SiO2(0001) (α-quartz, 9.7 geminal silanols/nm²), N atom (in NH; bonded to H, and to O and Si of the surface) of reacted NH (turned into H2NO (with OH from the slab, on Si)), adsorbate coverage of 0.70 per nm² | PBEsol ΔSCF on r²SCAN+rVV10 geometries (remark: not checked against measurements; other products may be lower) | shift in N 1s core ionisation energy relative to nitrogen attached to 3 H in NH3 gas: 0.25 eV
substitution step from [MoO2(OH)2(H2O)] + C2H4O3 to [MoO2(C2H3O3)(OH)(H2O)] + H2O in water, ligand, in any protonation state: glycolate | ωB97M-V/C-PCM//B3LYP-D4 with no outer waters (remark: not checked against measurements, and ωB97M-V/SMD's mean absolute error on binding constants is 8.1 log units) | decimal logarithm of the equilibrium constant K at 25 °C: 1.5
β-Si3N4 (P63/m), C on Si's site next to Ge on Si's site, charge 0 | r2SCAN | atoms-in-molecules (AIM) charge of one nitrogen atom 0.9 Å from the defect's center: -1.61 e | atoms-in-molecules (AIM) charge of one nitrogen atom 1.8 Å from the defect's center: -1.85 e | q_Bader(N) averaged over 2 atoms 2.5 Å from the defect center: -2.10 e | atoms-in-molecules (AIM) charge of one silicon atom 2.6 Å from the defect's center: 3.10 e | q_Bader(N) averaged over 2 atoms 2.6 Å from the defect center: -1.84 e | q_Bader(Si) averaged over 2 atoms 3.0 Å from the defect center: 3.10 e
Bi-substituted polar orthorhombic ZrO2 with Bi on 18.8% of cation sites and 4.69% of the O sites vacant to compensate it, relaxed lattice parameters and positions (zero stress), one Zr26Bi6O61 SQS, no configurational averaging | r²SCAN+rVV10 (remark: a more distorted form of the stress-free polar phase is lower) | orientationally averaged static dielectric constant, clamped cell: 29.0 | long-axis (a) static dielectric constant, strain-clamped: 24.9 | ε22(0), electronic plus ionic, at fixed strain: 29.5 | static k value along the polar c axis at fixed strain: 32.7
surface step CH3C(CH2)CH2* + O* → CH3C(CH)CH2* + OH* on the (321) face of molybdenum | harmonic transition-state theory on r²SCAN+rVV10//rev-vdW-DF2 (remark: the same calculation in rev-vdW-DF2 missed its lab check on barriers) | log10 of the forward rate constant in site⁻¹ s⁻¹ at 200 °C and unit coverages: -0.8 | log10 of the forward rate constant in site⁻¹ s⁻¹ at 300 °C and unit coverages: 1.5 | log10 of the forward rate constant in site⁻¹ s⁻¹ at 400 °C and unit coverages: 3.1 | log10 of the reverse rate constant in s⁻¹ at 300 °C, per site at unit coverages: 5.7
monoclinic ZrO2 (P21/c), interstitial Na, with the pure elements as reservoirs | rev-vdW-DF2 with HSE06 band edges (remark: a lower state may be missing; not checked against measurements) | formation energy (EF = Eg/2): 0.88 eV | most stable charge state with the Fermi level at midgap: 1 e
one N atom replacing one O atom in amorphous In-Ga-Zn oxide (In:Ga:Zn atomic ratio 4:2:3), host O site with Ga/Zn/Zn/In neighbours originally at 1.88/2.05/2.06/2.41 Å | DD-PBE0 (remark: a learned potential made the glass; not checked against measurements, and a related check on crystals missed; a single hole may be bound too weakly; one site in one model) | effective correlation energy U_eff: -0.63 eV
Sb on Ga's site in free-standing monolayer GaSe | HSE06 | stable charge state at midgap Fermi level: 0.00 e | most positive stable charge state: 2 e | lowest thermodynamically stable charge state: -1 e
gaseous Te(SMe)2, name: bis(methanethiolato)tellurium | r²SCAN-D4//ωB97X-D3(BJ) (remark: not checked against measurements) | vertical ionization energy: 8.00 eV | adiabatic ionization potential: 7.68 eV | adiabatic electron affinity (AEA): 1.22 eV | anion VDE: 2.18 eV
Si (elemental silicon), substitutional Fe impurity, charge -1, spin 5/2, about Td symmetry, nucleus: Si with 4 Si at 2.35 to 2.36 Å, 7.7 Å from the atom with the most spin, mean of 12 alike | DD-PBE0 on HSE06 geometries | spin density integrated over the atom's Voronoi cell: 0.008 electrons
Ta (elemental tantalum) (P42/mnm), Cu(i) diffusion | r2SCAN | net atomic charge of Cu from Bader analysis, lowest-energy state: -1.24 e | magnetic moment of Cu in the lowest-energy state: 0.0 μB | defect relaxation volume in the ground state: 14.4 Å^3 | d_min(Cu-Ta) in the lowest-energy configuration: 2.28 Å
bare Ru(0001), reaction HfCp(NMe2)3 → C11H22HfN3* + H* (by C-H scission; HfCp(NMe2)3 = (cyclopentadienyl)tris(dimethylamido)hafnium) at a full inhibitor layer of CF3COOH (bound by CF3COOH → C2O2F3* + ½ H2; 6.3 per nm²), less one molecule per cell,, 1.57 nm² cell, gas at 10 Pa | transition-state theory on r²SCAN+rVV10 (remark: not checked against measurements; the adsorbed precursor is ionized, so this holds only at about one per cell; with estimated vibrations) | Arrhenius activation energy referenced to the adsorbed state at 250 °C: 1.17 eV | log10 of the attempt frequency for reaction from the adsorbed state in s⁻¹ at 250 °C: 8.4 | log10[k(250 °C)/s⁻¹] for the adsorbed precursor state reacting: -2.9
Ti(OMe)4 adsorbed on bare TiN(100), molecular adsorbate, areal density 0.86 nm⁻² | r²SCAN+rVV10 | deformation energy of the surface: 0.76 eV | distortion energy of the adsorbate, E_dist,ads: 2.94 eV | interaction energy of the strained adsorbate and surface in the distortion/interaction analysis: -8.02 eV | nonlocal dispersion component of E_ads: -0.92 eV
unsupported 5-cation-layer HfO2 (100) slab cleaved from the monoclinic P21/c phase, unpassivated | r²SCAN+rVV10 (remark: this method missed its lab check) | percentage change from bulk in the separation of cation layers 1 and 2 (labelled from the surface whose vacuum level is higher): -2.3 % | percentage change from bulk in the separation of cation layers 2 and 3 (labelled from the surface whose vacuum level is higher): 0.1 % | percentage change from bulk in the separation of cation layers 3 and 4 (labelled from the surface whose vacuum level is higher): -1.6 % | percentage change from bulk in the separation of cation layers 4 and 5 (labelled from the surface whose vacuum level is higher): -1.7 %
rearranged model of amorphous Al2O3 with OH termination in which fluorine replaces 0.9 OH groups per square nanometer, 1.11 nm² slab cell | r²SCAN+rVV10 (remark: one patch of a glass that a learned potential made) | Bader charge state (average net charge) of newly added F attached to 1 Al: -0.89 e | d(F-Al), mean for added F bonded to 1 Al: 1.683 Å
PbSe (Fm-3m), coherent twin boundary through the cations on (111) | LDA on r²SCAN geometries (remark: not checked against measurements) | planar fault energy: 193 mJ/m²